Q: What does r²SCAN+U give for CrFO4S (P-1, No. 2) (temp. 600 K)?
A: The lattice thermal conductivity within one 100 nm grain (a) is 2.5 W/(m K), the lattice thermal conductivity within one 100 nm grain (b) is 2.0 W/(m K) and the lattice thermal conductivity within one 100 nm grain (c) is 2.4 W/(m K).